Simulation summary

Formula  Space group  System  Theory  Remark  Result
rhombohedral Ba2Pd6GaAs  R-3m  -  PET-OMat-S (machine-learned potential)  -  lowest optical phonon at the zone centre (negative if imaginary) 41.62 cm⁻¹
BiSb3SeTe5  -  sheet, +1% uniaxial strain in its plane, at right angles to a shortest lattice vector  r²SCAN  doubtful  electron affinity 4.32 eV